GeNi$_2$Si (010) surface (Pmc2$_1$, orthorhombic), 11.3 Å slab
functional: PET-OMat-S (machine-learned potential)
surface energy σ: 1.80 J/m2

alpha-cristobalite O$_2$Si (100) surface (P4$_1$2$_1$2, tetragonal), 10.1 Å slab
functional: PET-MAD-S 1.6 (machine-learned potential)
surface energy σ: 2.20 J/m2
expt.: O2Si (amorphous): mean surface energy 0.259 J/m² (296 K, surface in air, HF solution calorimetry)